Calculated properties

Si2N2O in Cmc21, B substituting for Si, 1 in 12 by MACE-MPA-0 (machine-learned potential) → substitutional energy 1.60 eV
CoGa2O4 in I4_1/amd by PBE → maximum atom-resolved spin moment 2.538 μB
rock-salt InN, (001) facet, 16.3 Å thick film by LDA (remark: doubtful: it includes the strain energy of another functional's geometry) → surface energy per unit area 1.09 J/m2
Ge2NiPt, (010) surface slab, slab thickness of about 11 Å, indexed in the ordered cell, Ge atoms nearest the surface replaced with Al by PBEsol → work function Φ 4.18 eV